* BaCaMg<sub>4</sub>Sb<sub>4</sub> [Cmmm, orthorhombic]: LDA (remark: doubtful: it includes the strain energy of another functional's geometry) ΔE<sub>f</sub> -0.68 eV/atom
* Co3Ga2SnGe [C2/c], no spin: PBEsol atomic volume 13.8 Å^3/atom